Al1 In1 P2 (I-42d) by r2SCAN+rVV10 => E_form -0.54 eV atom⁻¹
Ni5O4(SO4)2 (C2/m) by r2SCAN+U => E_form -1.17 eV atom⁻¹
In2 Mg2 S5 (P-3m1) by r2SCAN+rVV10 => E_form -1.16 eV atom⁻¹
chalcopyrite CdSnP2 (I-42d) by r²SCAN => E_form -0.18 eV atom⁻¹; vs lab value: formation enthalpy -89.8 kJ/mol, or -0.233 eV/atom
Ge1 O2 (P63mc) by r²SCAN => E_form -1.72 eV atom⁻¹; vs lab value: Ge1 O2 (amorphous): formation enthalpy -128.4 kcal/mol, or -1.856 eV/atom (298 K)
S3 Sb2 Ti5 (R-3m), no spin by GGA-PBE => E_form -1.01 eV atom⁻¹
Ca1 Eu1 Si4 (I-4m2) by r²SCAN => E_form -0.49 eV atom⁻¹
Ag2 Ba1 Te2 (I4/mmm), no spin by r2SCAN+rVV10 => E_form -0.89 eV atom⁻¹